| formula | symmetry | case | method | RPBE energy barrier for CO dissociation from the molecularly adsorbed state [eV] | RPBE energy barrier for dissociative chemisorption of CO(g) [eV] | E_ads(dissociated CO, adjacent fragments, RPBE) [eV] | RPBE transition-state energy for CO dissociation [eV] | RPBE E_ads(CO, molecular) [eV] |
|---|---|---|---|---|---|---|---|---|
| EuRu2C2 | Fddd | (111) surface | RPBE | 2.05 | 0.51 | -0.41 | 0.51 | -1.54 |
| ScRh6P4 | P-6 | (20-21) surface | RPBE | 2.36 | 0.53 | 0.14 | 0.53 | -1.83 |